We ran r²SCAN + Landauer transport on the fcc Ir Σ3(111)[1-10] symmetric tilt GB (coherent twin) with Al solute (dopant on Ir site, 1.3 dopant atoms/nm²) (remark: this method missed its lab check on pure metals' clean boundaries; may not be converged) and found that its specific resistance added to the clean boundary's is 0.108 fΩ m², its specific resistance is 0.206 fΩ m², its mean electron reflection probability is 28.0 % and its Landauer conductance per area is 1.362 ×10¹⁵ S/m².
We ran r2SCAN on the Ru-Cl pair (Ru on Cu's site and Cl on Cu's site) in Cu (Fm-3m) (108-site supercell) (remark: this method missed its lab check on indium's pairs in Cu and Ag; the interaction reaches far, so further shells and periodic images may matter) and found that its binding energy (of the most stable configuration found, positive if they attract) is 0.078 eV.
When the surface reaction MoBr<sub>4</sub>* + SiI<sub>3</sub>* ⟶ MoBr<sub>3</sub>* + SiBrI<sub>3</sub>* on the Si-terminated tetragonal MoSi<sub>2</sub>(112) slab is calculated with rev-vdW-DF2 (remark: this method missed its lab check; close to its periodic image, so may depend on the cell's size; the path may rise further; only an estimate, as no saddle converged), the activation barrier from the separately adsorbed reactants is 1.59 eV.
When gaseous Sn2(OiPr)2Cl2 (from the crystal with space group P21/c, 2 formula units per primitive cell) is calculated with rev-vdW-DF2, the dipole moment is 0.00 D, the lowest harmonic wavenumber is 14 cm-1, the mean Sn-Cl bond length is 2.444 Å and the mean Sn-O bond length is 2.171 Å.
We ran ωB97M-V/C-PCM//B3LYP-D4 on the aqueous cleavage of the Ge-Si bond of Ge(OSiH3)2(SiH3)-SiH3 (a cluster model of SiGe under its native oxide) by F⁻ (3 further explicit waters, etchant at 1 mol/L, associative path) (remark: this method missed its lab check; B3LYP-D4 and ωB97M-V disagree, so the saddle may be misplaced; ωB97M-V's barriers for Ge and SiGe are far above those from measured etch rates) and found that its Gibbs energy barrier at 25 °C (largest rise from the reactants or any minimum reached first) is 127.8 kJ/mol and its log10 of the Eyring rate per bond in s⁻¹ (25 °C, 1 mol/L of etchant) is -9.6.
We ran rev-vdW-DF2 on Co(EtCp)2 adsorbed on Co(0001) and found that its zero-point energy change on adsorption is -0.01 eV, its net Bader charge on the adsorbate is 0.06 e, its work function change on adsorption (one adsorbate per 1.33 nm²) is -1.70 eV and its highest harmonic wavenumber of the adsorbate is 3149 cm-1.
When an O atom (bonded to 3 Ti at 1.88 to 2.05 Å; bonded to the added Ti; 1.8 Å into the monoclinic ZrO2(010) from the electrode's outer plane) at Ti on Zr's site (3.0 Å into the monoclinic ZrO2(010) from the electrode's outer plane) in a stack of TiN(001)/m-ZrO<sub>2</sub>(010)/TiN(001) (+5.5 O/nm²) is calculated with PBEsol ΔSCF on r²SCAN geometries (remark: atoms' shifts narrowly missed their lab check; one small model of the interface; the shift's zero is unsure by a few tenths of an eV), the core-level O 1s binding-energy shift (relative to the mean line 3 to 5.5 Å from the metal in the monoclinic ZrO2(010) without the defect) is -0.55 eV, the initial-state part of the O 1s shift (relative to the mean line 3 to 5.5 Å from the metal in the monoclinic ZrO2(010) without the defect) is 0.20 eV and the final-state (screening) part of the O 1s shift (relative to the mean line 3 to 5.5 Å from the metal in the monoclinic ZrO2(010) without the defect) is -0.75 eV.
When the tetragonal polymorph of Hf<sub>0.5</sub>Zr<sub>0.5</sub>O<sub>2</sub> (P42/nmc) with cerium replacing 3.12% of the host cations (cell and ions relaxed to zero stress, single Zr<sub>16</sub>Hf<sub>15</sub>CeO<sub>64</sub> SQS cell) is calculated with r²SCAN+rVV10 (remark: not checked against measurements), the mean optical permittivity is 5.01.
When gas-phase NH<sub>3</sub> activation by Ru(dmbd)(CO)<sub>2</sub> to form the oxidative addition product RuH(dmbd)(NH<sub>2</sub>)(CO)<sub>2</sub> (dmbd: 2,3-dimethylbutadiene) is calculated with ωB97X-V (remark: a species has a lower, rearranged form), the N-H distance (broken bond, in the product) is 3.06 Å, the N-H Mayer bond order (broken bond, in the product) is 0.02, the Ru-N distance (new bond in the product) is 1.95 Å, the Ru-N Mayer bond order (new bond in the product) is 0.88, the Ru-H distance (new bond in the product) is 1.57 Å and the Ru-H Mayer bond order (new bond in the product) is 0.90.
When the 180° domain wall on (11-20) in wurtzite BeO (the armchair inversion boundary, at +2% biaxial strain across the polar axis) is calculated with LDA on r²SCAN+rVV10 geometries (remark: not checked against measurements), the wall energy is 258.4 mJ/m² and the barrier for the whole wall to move one step is 272.9 mJ/m².
When anatase TiO<sub>2</sub> (112) (bulk I41/amd, free-standing slab, 6 cation layers) (each face with 1 O exchanged for NH per 29 Å²) is calculated with r²SCAN+rVV10 (remark: not checked against measurements), the effective coordination number in cation layer 1 (counted from the surface, mean of both faces) is 4.2, the effective coordination number in cation layer 2 (counted from the surface, mean of both faces) is 5.9 and the effective coordination number in cation layer 3 (counted from the surface, mean of both faces) is 6.0.
We ran r²SCAN+rVV10//rev-vdW-DF2 on the reaction AlClF2* → AlF2* + Cl* on Al-terminated γ-TiAl(110) (remark: this method puts whole depositions too far uphill; the slab's lower magnetic state isn't used) and found that its reaction energy (each species adsorbed separately) is 0.53 eV.